First-principles data

With ωB97M-V/C-PCM//B3LYP-D4, we obtain for the aqueous cleavage of the Si-Si bond of Si(SiH3)F2-SiH3 (a cluster model of silicon) by OH⁻ (4 further explicit waters, etchant at 1 mol/L, an alternative to the lowest path found, associative path) (remark: this method missed its lab check) a Gibbs energy barrier at 25 °C (largest rise from the reactants or any minimum reached first) of 41.6 kJ/mol.

With LC-ωPBE-D3(BJ)/SMD//B3LYP-D4, we obtain for HF2⁻-mediated Si–Ge bond scission in the SiGe model cluster Si(GeH3)(OH)2-GeH3 in water (with 2 extra explicit water molecules and 1 M etchant, via an associative route) (remark: this method missed its lab check; ωB97M-V's barriers for Ge and SiGe are far above those from measured etch rates) a Gibbs energy barrier at 25 °C (largest rise from the reactants or any minimum reached first) of 58.9 kJ/mol and a log10 of the Eyring rate per bond in s⁻¹ (25 °C, 1 mol/L of etchant) of 2.5.

Calculations on the F⁻ cleavage of the Si-O bond in Si(CH2CH2CF3)(CH3)2-OSiH3 in aqueous solution, a cluster representing a silylated oxide or low-k film (with 3 extra explicit water molecules and 1 M etchant, via an associative route) with LC-ωPBE-D3(BJ)/SMD//B3LYP-D4 (remark: this method missed its lab check) yield a Gibbs energy barrier at 25 °C (largest rise from the reactants or any minimum reached first) of 97.1 kJ/mol and a log10 of the Eyring rate per bond in s⁻¹ (25 °C, 1 mol/L of etchant) of -4.2.

With ωB97M-V/C-PCM//B3LYP-D4, we obtain for aqueous-phase silicon–oxygen bond scission by HF with H3O⁺ participation in silicon oxynitride modeled as the Si(OH)3-OSi(NH2)3 cluster (associative route in 1 M pre-associated etchant with 3 extra explicit solvent waters, an alternative to the lowest-lying route located) (remark: this method missed its lab check) a Gibbs energy barrier at 25 °C (largest rise from the reactants or any minimum reached first) of 33.2 kJ/mol.